DFT results

Crystal	Space group	System	Theory	Remark	Result
hexagonal GaN	-	vacancy–Sc defect pair (Vac(Ga)–Sc(Ga)), spin state with total moment 3 μB for defect charge 0 and 2 μB for defect charge -1	HISS	the spin is unsure	mass-weighted displacement ΔQ between the charge states (0/-1) 2.03 amu^½ Å; largest displacement of an atom between the charge states (0/-1) 0.13 Å
O_i near the a-Al2O3/a-InGa3Zn2O8 interface	-	0.9 Å into the amorphous InGa3Zn2O8 from interface 2, bonded to 1 Al + 1 In + 1 O at charge +2, bonded to 1 Ga + 1 In + 1 Zn at charge -2	HSE06	one site in one model; a metastable level; the glass itself may hold the carrier; includes a wider rearrangement of the stack; the defect moves or rebonds away from this site; not converged with the cell's size; its depth differs with its charge; this method missed its lab check; includes rebonding	mass-weighted displacement ΔQ between the charge states (0/-1) 26.1 amu^½ Å
4H-SiC	-	N interstitial, spin state with total moment 1 μB for defect charge +2 and 0 μB for defect charge +1	HSE06	-	mass-weighted displacement ΔQ between the charge states (+2/+1) 0.93 amu^½ Å; largest displacement of an atom between the charge states (+2/+1) 0.08 Å
monoclinic HfO2	P21/c	interstitial C, net spin 1 μB at charge +3 and 0 μB at charge +2, in a metastable form at charge +3	DD-r²SCAN	one charge is never the lowest (negative U)	mass-weighted displacement ΔQ between the charge states (+3/+2) 3.03 amu^½ Å; largest displacement of an atom between the charge states (+3/+2) 0.19 Å
monoclinic ZrO2	-	O vacancy defect, at the O site with 4 Zr neighbors (average distance 2.21 Å), spin moment 0 μB in the 0 charge state and 1 μB in the -1 charge state	DD-r²SCAN	-	mass-weighted displacement ΔQ between the charge states (0/-1) 1.64 amu^½ Å; largest displacement of an atom between the charge states (0/-1) 0.11 Å
β-Si3N4	P63/m	C interstitial, spin state with total moment 0 μB for defect charge +2 and 1 μB for defect charge +1	HISS	-	mass-weighted displacement ΔQ between the charge states (+2/+1) 4.10 amu^½ Å; largest displacement of an atom between the charge states (+2/+1) 0.53 Å
near-interface H interstitial in nitrided SiO2/4H-SiC on the polar faces	-	Si-face 4H-SiC(0001) with nitrided SiO2, in the amorphous SiO2 3.5 Å from interface 1, coordinated to 1 O at charge +1 and 1 Si at charge -1	HSE06	one site in one model; a metastable level; its depth differs with its charge; this method missed its lab check; includes rebonding	mass-weighted displacement ΔQ between the charge states (+1/0) 3.2 amu^½ Å
an O vacancy near the interface of SiO2 on the polar faces of GaN	-	2.5 Å into the amorphous SiO2 from interface 1, the Ga face, (0001), of GaN against SiO2, at a site bonded to 2 Si	HSE06	one site in one model; a lower state of another sort isn't counted; the defect moves or rebonds away from this site; a charge may be bound only by the small cell; this method missed its lab check; includes rebonding	mass-weighted displacement ΔQ between the charge states (+2/0) 9.4 amu^½ Å
diamond cubic Si	Fd-3m	Au on Si's site next to interstitial H, net spin 1 μB at charge -1 and 0 μB at charge -2	DD-r²SCAN	-	mass-weighted displacement ΔQ between the charge states (-1/-2) 2.27 amu^½ Å; largest displacement of an atom between the charge states (-1/-2) 0.33 Å
corundum (Al2O3)	-	Ir interstitial, spin state with total moment 0 μB for defect charge -1 and 1 μB for defect charge -2	DD-r²SCAN	the same atoms are lower as another defect	mass-weighted displacement ΔQ between the charge states (-1/-2) 9.18 amu^½ Å; largest displacement of an atom between the charge states (-1/-2) 1.23 Å
monoclinic Ga2O3	-	O vacancy defect, 4-fold Ga-coordinated O site, mean distance 2.01 Å, total magnetic moment 0 μB for q = +2 and 1 μB for q = +1, metastable configuration for q = +1	DD-r²SCAN	one charge is never the lowest (negative U)	mass-weighted displacement ΔQ between the charge states (+2/+1) 2.97 amu^½ Å; largest displacement of an atom between the charge states (+2/+1) 0.18 Å
c-In2O3	-	Mo dopant on an In site, at the In site with 6 O neighbors (average distance 2.19 Å), spin moment 0 μB in the +3 charge state and 1 μB in the +2 charge state	DD-r²SCAN	-	mass-weighted displacement ΔQ between the charge states (+3/+2) 1.84 amu^½ Å; largest displacement of an atom between the charge states (+3/+2) 0.11 Å